Calculated properties

## AgBiLi₂ (Pm3̄m)
PBE results
remark: doubtful: it includes the strain energy of another functional's geometry
energy relative to the Fm-3m order: 60.30 meV/atom